crystal; space group; system; functional; remark; result
ordered Sc0.125Ga0.875N; Cm; N antisite on the Ga site, Wyckoff site 4b, x = 0.34, y = 0.25, z = 0.17, growth conditions minimizing the defect formation energy; r2SCAN with HSE06 band edges; further charges may be stable; "defect formation energy of the +2 charge state for EF at the valence band edge 5.01 eV; defect formation energy of the +1 charge state for EF at the valence band edge 6.30 eV; defect formation energy of the 0 charge state for EF at the valence band edge 7.97 eV; defect formation energy of the -1 charge state for EF at the valence band edge 10.35 eV; defect formation energy of the -2 charge state for EF at the valence band edge 14.12 eV"
Al2 As2 Ga2 O9; Pbam; As-site vacancy, optimal growth conditions for forming the defect; r2SCAN with HSE06 band edges; further charges may be stable; "defect formation energy of the -2 charge state for EF at the valence band edge 8.20 eV; defect formation energy of the -3 charge state for EF at the valence band edge 10.60 eV"
yttrium scandium oxide (YSc3O6); Ia-3; F at the O position, optimal growth conditions for forming the defect; r2SCAN with HSE06 band edges; further charges may be stable; defect formation energy of the +1 charge state for EF at the valence band edge -4.06 eV
Mo1 O6 Te1 Zn1; P21212; Sb at the Te position, optimal growth conditions for forming the defect; r2SCAN+rVV10 with HSE06 band edges; -; "defect formation energy of the +1 charge state for EF at the valence band edge -0.54 eV; defect formation energy of the -1 charge state for EF at the valence band edge 3.41 eV"